1. Ti4MoBi2 (I4/mcm): r2SCAN density of states at the Fermi level with spin-orbit coupling 0.53 per eV per atom
2. orthorhombic Mg11Cu4Zn9 (Cmmm): r2SCAN CIELAB lightness 93, color coordinate a* -1, CIE b* 1, metric chroma C*ab 2
3. C16H16CdN6O8 (P-1): r²SCAN+rVV10 C11 22.0 GPa, C12 16.4 GPa, C13 19.7 GPa, C22 96.8 GPa, C23 33.3 GPa, C33 44.0 GPa
4. tetragonal KIrCl2F4 (P4_2/mcm): r²SCAN shifted to the HSE06 gap computed optical absorption onset relative to Eg 0.75 eV, direct absorption onset at α = 10 μm⁻¹ 2.34 eV, absorption coefficient at 589 nm from direct transitions 0.057 per μm, ideal solar cell efficiency η (thickness L = 0.5 μm, direct absorption) 8.2 %